Calculated properties

Si–N bond scission in SiF3-NHBH2, a molecular model of SiBN, via acidic hydrolysis with H3O⁺ in water, 1 M etchant, 3 more waters treated explicitly, associative channel | PBE0-D3(BJ)/SMD//B3LYP-D4 (remark: this method missed its lab check; the change with temperature is unreliable; probably too high, as the hydronium must stay beside the bond; ωB97M-V's Si-N barriers are far below those from measured etch rates) | log10 of the Eyring rate per bond in s⁻¹ (80 °C, 1 mol/L of etchant): -2.9 | log10 of the Eyring rate per bond in s⁻¹ (160 °C, 1 mol/L of etchant): -1.7
homogeneous gas reaction in which Ta(CH3)3I2 and Al(CH3)3 swap ligands to yield Ta(CH3)4I and Al(CH3)2I | transition-state theory with Eckart tunneling on ωB97M-V//ωB97X-D3(BJ) (remark: not checked against measurements; a lower saddle may exist; overstated, as the saddle lies below the reactants) | log10 of the rate constant in cm³ molecule⁻¹ s⁻¹ (100 °C, high-pressure limit): -14.3 | log10 of the rate constant in cm³ molecule⁻¹ s⁻¹ (200 °C, high-pressure limit): -14.5 | log10 of the rate constant in cm³ molecule⁻¹ s⁻¹ (300 °C, high-pressure limit): -14.5 | log10 of the rate constant in cm³ molecule⁻¹ s⁻¹ (400 °C, high-pressure limit): -14.5
freestanding Hf0.5Zr0.5O2 membrane with (100) faces and 8 cation layers, derived from the tetragonal P42/nmc polymorph, Miller indices referred to a 3.6 × 3.6 × 5.2 Å cell, alternating Hf and Zr planes, 1 NH3 adsorbed per 37 Å² cell on each surface | r2SCAN+rVV10 (remark: not checked against measurements) | energy of the crystal that it was cut from relative to the bulk monoclinic (P21/c) phase: 94.5 meV per cation
Si0.5Ge0.5(100)-(2×1), with one H on each dimer atom, Cl atom (in AlCl2; bonded to Al; one of 2 alike) of the adsorbed product of the step Si-H* + AlCl3 → Si-AlCl2* + HCl, coverage 0.82 per nm² | PBEsol ΔSCF on r2SCAN+rVV10 geometries (remark: not checked against measurements; one random arrangement of the alloy; the product may have lower forms) | core-level Cl 2p3/2 binding-energy shift (relative to Cl bonded to Al in gaseous AlCl3): -2.30 eV